{"compound": "clean Ge(100)-p(2×2) surface with buckled dimers", "system": "etch step CH2F2(g) → CH2F (on 1 Ge) + F (on 1 Ge) (CH2F2 breaking its C-F bond), 1.28 nm² cell", "method": "transition-state theory on r2SCAN+rVV10", "remark": "not checked against measurements", "log10 of the rate of crossing the barrier in s⁻¹ (from the gas at 1 Torr, per free site, 25 °C)": -4.2, "log10 of the rate of crossing the barrier in s⁻¹ (from the gas at 1 Torr, per free site, 250 °C)": -1.5, "log10 of the rate of crossing the barrier in s⁻¹ (from the gas at 1 Torr, per free site, 600 °C)": 0.2, "log10 of the rate constant of crossing the barrier in s⁻¹ (from the adsorbed state, 25 °C)": 1.2, "log10 of the rate constant of crossing the barrier in s⁻¹ (from the adsorbed state, 250 °C)": 5.9, "log10 of the rate constant of crossing the barrier in s⁻¹ (from the adsorbed state, 600 °C)": 8.4}
{"compound": "fragmentation of adsorbed SiF2N(CH3)2 into N(CH3)2 and SiF2 adspecies on Si-terminated TaSi2(10-12)", "method": "r2SCAN+rVV10//rev-vdW-DF2", "remark": "not checked against measurements", "reaction energy (each species adsorbed separately) [eV]": 0.58}
{"compound": "gaseous ZrCp2Me", "system": "name: bis(cyclopentadienyl)(methyl)zirconium", "method": "ωB97M-V//ωB97X-D3(BJ)", "remark": "not checked against measurements", "vertical ionization energy [eV]": 5.73, "adiabatic ionization energy [eV]": 5.71}
{"compound": "reaction SiH2OC(CH3)(CHC(CH3)(O))* → acac* + SiH2* on Sc/Si-terminated ScSi(010) (axes c < a < b)", "system": "acac: acetylacetonate", "method": "rev-vdW-DF2", "remark": "not checked against measurements; the program warned about an electronic state", "reaction energy (each species adsorbed separately) [eV]": -0.47}
{"compound": "cyclo[C(CH2CH3)CH2CH2CH2CH2] adsorbed on Al-terminated RuAl(100)", "method": "RPBE//rev-vdW-DF2", "remark": "the same calculation in rev-vdW-DF2 missed its lab check", "formation energy (against CH4(g) and H2(g)) [eV]": 6.51}
{"compound": "post-reaction complex of the ligand exchange GeCl4 + AlI3 → GeCl3I + AlClI2 in the gas phase", "system": "singlet", "method": "ωB97X-D3(BJ)", "entropy at 298 K and 1 bar relative to the separated reactants [J/(mol K)]": -150.8, "Cl-Al distance (additional bond between the two reactants) [Å]": 2.46, "Cl-Al Mayer bond order (additional bond between the two reactants)": 0.45, "total Hirshfeld charge on the first reactant's atoms [e]": 0.00}
{"compound": "a-InGaZnO (In:Ga:Zn = 5:1:6)", "system": "O atom (bonded to 1 In, 1 Ga and 2 Zn; 2.72 Å from the defect) at an O vacancy holding one H (charge -1; as H on metal; the missing O was bonded to 2 In and 2 Zn; nearest metals Zn at 2.0 Å, Zn at 2.1 Å, In at 2.1 Å, In at 2.3 Å and In at 3.7 Å)", "method": "r²SCAN", "remark": "such values missed their lab check; a learned potential made the glass; metals trap two of the electrons, and in HSE06 such forms are almost never as stable as charge +1; includes a lasting rearrangement of the glass", "quadrupole coupling C_Q of ¹⁷O [MHz]": 1.45, "field-gradient asymmetry η": 0.62}
{"compound": "H-terminated Si(100)-(2×1), one H per dimer atom", "system": "etch step (*Si)2(*SiH)SiH + HF(g) + H2O(g) → (*Si)2SiHF + *SiH2 + H2O(g) (HF breaking the Si-Si dimer bond, with H2O as the proton's relay), 1.18 nm² cell", "method": "rev-vdW-DF2//r2SCAN+rVV10", "remark": "r2SCAN+rVV10 missed its lab check on barriers", "activation barrier (from the adsorbed state) [eV]": 1.22, "transition-state energy (relative to the separated reactants) [eV]": 0.58, "reverse barrier (from the adsorbed products) [eV]": 1.94}
{"compound": "MoO2F2(ads) → MoO2F(ads) + F(ads) on the Mo(321) surface", "method": "rev-vdW-DF2", "remark": "this method missed its lab check; it probably has a faster way to split", "activation barrier from the adsorbed reactant [eV]": 0.41, "energy of the transition state relative to the gas-phase reactant [eV]": -4.77}
{"compound": "H2 on clean Ru(0001)", "system": "coverage 0.99 per nm², reacted: split into 2 × H (on Ru), 1 H-H bond opened", "method": "vdW-DF2", "remark": "the same calculation in r2SCAN+rVV10 missed its lab check; other products may be lower", "reactive adsorption energy from the gas (negative if exothermic) [eV]": -0.63}
{"compound": "Lu4Rh7Ge6", "space_group": "Im-3m", "system": "r2SCAN structure", "method": "r2SCAN with spin–orbit coupling", "product ρλ of resistivity and mean free path (constant mean free path) [×10⁻¹⁶ Ω m²]": 23.3}
{"compound": "aniline adsorbed on amorphous Si2N2O with 1.7 NH2, 3.4 OH and 3.4 NH per nm²", "system": "coverage 0.85 per nm², intact", "method": "HSE06-D3//r2SCAN+rVV10", "remark": "not checked against measurements; one small patch, and a learned potential made the glass; the surface is metastable, as it has a lower form", "adsorption energy (negative if bound) [eV]": -0.89}
{"compound": "free-standing 2H-WSe2 monolayer with an adsorbed Cu atom", "method": "rev-vdW-DF2", "most stable charge with Fermi level in mid gap [e]": 0.00}
{"compound": "Al7BN8", "space_group": "Cm, #8", "system": "arsenic replacing aluminum (AsAl), an ordered alloy, on the 4b site with 4 N neighbours at a mean 1.90 Å", "method": "HSE06", "remark": "this charge state isn't settled", "distance from the As atom to its nearest neighbour, N (charge -4) [Å]": 2.13, "displacement of the As atom from the lattice site (charge -4) [Å]": 0.71}
{"compound": "OH-terminated amorphous SiO2 (4.1 OH nm⁻²)", "system": "reaction O-H* + HfCp(OMe)3 → O-Hf(C5H5)(OMe)2* + MeOH (HfCp(OMe)3 = (cyclopentadienyl)trimethoxohafnium) at a full inhibitor layer of (dimethylamino)trimethylsilane (bound by SiMe3(NMe2) + H* → SiC3H9* + C2H7N; 2.8 per nm²), less one molecule per cell,, 1.45 nm² cell, gas at 10 Pa", "method": "transition-state theory on ωB97M-V//r2SCAN+rVV10", "remark": "not checked against measurements; one patch of a glass that a learned potential made; the slab has a lower form; with estimated vibrations", "Arrhenius activation energy of the reaction from the adsorbed state (250 °C) [eV]": 0.03, "log10 of the rate constant of the reaction from the adsorbed state in s⁻¹ (250 °C)": 9.0, "log10 of the reverse rate constant in s⁻¹ (250 °C)": 7.1, "Arrhenius activation energy of desorption of the gaseous product (250 °C) [eV]": 0.56, "log10 of the rate constant of desorption of the gaseous product in s⁻¹ (250 °C)": 11.5, "log10 of the reaction probability per collision (250 °C)": -2.3}
{"compound": "a shorted capacitor of polar (Pca21) HfO2 (001) between Mo(110) electrodes", "system": "8 cation planes thick, bcc Mo strained to fit the film, abrupt single-domain model, polarization counted from cubic fluorite", "method": "PBEsol on r2SCAN+rVV10 geometries", "remark": "the same calculation in r2SCAN+rVV10 missed its lab check; includes any change in the interface's bonding", "change in the electron barrier on polarization switching (pointing away from the electrode minus toward it) [eV]": -0.21}
{"compound": "interstitial H in amorphous In-Ga-Zn oxide (In:Ga:Zn = 3:2:1)", "system": "174-atom sample no. 4, Fermi level at the conduction band minimum, against ½H2", "method": "r²SCAN", "remark": "a learned potential made the glass; the activation energy is too high, to judge by measurements", "lowest formation energy plus long-range migration barrier (charge +1) [eV]": -0.20}
{"compound": "fluorinated monoclinic HfO2(-111) surface at a F coverage of 18.3 nm⁻²", "system": "ligand transfer F* + AlCl(CH3)2 → CH3* + AlFCl(CH3), which hands CH3 to a top Hf atom (originally bonded to 5 F and 3 O), 1.31 nm² cell", "method": "ωB97M-V//r2SCAN+rVV10", "remark": "not checked against measurements; other bonds change too; the starting site has a lower form; the surface is metastable, as it has a lower form", "reaction energy (from the separated reactants to the separated products) [eV]": 0.38, "reaction energy (from the separated reactants to the adsorbed products, before desorption) [eV]": -1.11, "desorption energy of the gaseous product [eV]": 1.49}
{"compound": "an isolated pair of neutral Cu and Sb atoms", "system": "lowest electronic state found, relative to the separate atoms", "method": "scalar-relativistic ωB97M-V", "remark": "not checked against measurements", "interaction energy (2.2 Å apart) [eV]": -1.724}
{"compound": "GaN", "space_group": "P63mc, #186", "system": "O_N at the (0001) extrinsic stacking fault, charge +1", "method": "r²SCAN", "Bader charge of O (on the site nearest the fault plane) [e]": -1.34, "distance from O to its nearest atom (on the site nearest the fault plane) [Å]": 2.028, "Bader charge of O (far from the fault) [e]": -1.35, "distance from O to its nearest atom (far from the fault) [Å]": 2.029}
{"compound": "the gas-phase dissociative electron attachment e⁻ + ReO2F3 → ReOF3 + O⁻", "method": "ωB97M-V//ωB97X-D3(BJ)", "remark": "not checked against measurements", "thermochemical threshold energy at 0 K [eV]": 3.93}
{"compound": "α-Al2O3", "space_group": "R-3c", "system": "C on Al's site next to C on O's site, charge +3, C1 symmetry, local vibrational mode: the 3rd highest of 4, shared by the defect's C and C", "method": "r²SCAN", "remark": "the structure may be metastable in r2SCAN", "angle of the motion from the c axis (for the defect's C with the longer distance to its nearest O) [degrees]": 67}
{"compound": "amorphous In2O3", "system": "O atom (of a hydroxyl; neighbours In at 2.14 Å (which has 6 O), In at 2.17 Å (6 O), In at 2.20 Å (5 O); H at 1.044 Å; 1.04 Å from the defect) at interstitial H (charge +1; as a hydroxyl; nearest metals In at 2.5 Å, In at 2.6 Å, In at 2.7 Å, In at 2.7 Å and In at 2.7 Å), 1 eV broadening, energy scale calibrated to ZnO's measured peak", "method": "r2SCAN with a full core hole", "remark": "such values missed their lab check; a learned potential made the glass", "onset of the O K-edge absorption (where the cross-section reaches 0.25 Mb) [eV]": 532.98, "centroid of the O K-edge absorption (over 528 to 548 eV) [eV]": 539.83, "peak energy of the O K-edge absorption (1st of 2 peaks) [eV]": 534.3, "peak energy of the O K-edge absorption (2nd of 2 peaks) [eV]": 540.8}
{"compound": "am-InGaZnO4", "system": "In atom (bonded to 6 O; 3.59 Å from the defect) at an O vacancy (charge +2; the missing O was bonded to 1 In, 1 Ga and 2 Zn; nearest metals Zn at 2.2 Å, Zn at 2.4 Å, In at 2.4 Å, Ga at 3.0 Å and In at 3.6 Å)", "method": "HSE06 on r2SCAN geometries", "remark": "such values missed their lab check, which had only other elements; a learned potential made the glass; includes a lasting rearrangement of the glass", "quadrupole coupling C_Q of ¹¹⁵In [MHz]": -250}
{"compound": "Br atom transfer from adsorbed AlBr2I to the Al-terminated Al3Ti(110) surface, leaving AlBrI*", "method": "RPBE//rev-vdW-DF2", "activation barrier from the adsorbed reactant [eV]": 0.09, "energy of the transition state relative to the gas-phase reactant [eV]": -1.21}
{"compound": "clean NiSi(010) (Pnma setting, b the shortest axis)", "system": "C atom (bonded to 3 H and S) of intact adsorbed MeSH, coverage 0.89 per nm²", "method": "r2SCAN on r2SCAN+rVV10 geometries", "remark": "the thin slab distorts; the surface is metastable, as it has a lower form; at best metastable, as a reacted form is lower", "Bader charge of C (ground state) [e]": -0.19, "Bader charge of C (with the core hole, counting its charge) [e]": -1.12, "adsorbate's gain of Bader electrons with the core hole (which overstates the charge transfer)": 0.51}
{"compound": "amorphous In-Zn oxide (In:Zn = 1:1)", "system": "Zn atom (bonded to 4 O at 1.95 to 2.03 Å), defect-free, quenched sample 1", "method": "r2SCAN with semicore states", "remark": "such values missed their lab check; a learned potential made the glass", "quadrupole coupling C_Q of ⁶⁷Zn [MHz]": -10.8}
{"compound": "alpha-quartz GeO2", "space_group": "P3121", "system": "Ru on Ge's site", "method": "DD-RSH-CAM", "remark": "a charge may not be stable; the carriers may be the host's own", "highest stable charge [e]": 4}
{"compound": "gaseous OsH⁻", "system": "triplet, anion of: osmium monohydride", "method": "ωB97M-V//ωB97X-D3(BJ)", "remark": "a ground state's spin is unsure", "electronic energy of the quintet relative to the triplet [eV]": 0.13}
{"compound": "an adlayer of SiH3 on Si-terminated C49-TiSi2(021) (axes a < c < b)", "system": "1.36 nm² cell", "method": "rev-vdW-DF2", "remark": "not checked against measurements; the surface itself rearranges; at best metastable in rev-vdW-DF2", "mean formation energy per adsorbate (11.1 per nm², against SiH4(g) and H2(g)) [eV]": 0.24}
{"compound": "gas-phase reaction Al(CH3CH(CH2)CH3)2Br → Al(CH3CH(CH2)CH3)Br + CH3CH(CH2)CH3", "method": "a collision-limit estimate on ωB97M(2)//PBE0-D3(BJ) with Lindemann falloff", "remark": "not checked against measurements", "log10 of an upper bound on the rate constant in s⁻¹ (300 °C, in 100 Pa of N2)": -9.7}
{"compound": "amorphous AlOF (a-AlOF)", "system": "reaction Al* + 3 F* + 2 HCOOH(g) → Al vacancy + AlF(HCOO)2(g) + 2 HF(g) at a top Al atom (originally bonded to 4 F and 2 O), in a rebuilt form of the surface, 1.39 nm² cell", "method": "HSE06-D3(BJ)//r2SCAN+rVV10", "remark": "r2SCAN+rVV10 missed its lab check on which materials etch; one site of one small amorphous model", "overall reaction energy per atom removed [eV]": 5.06}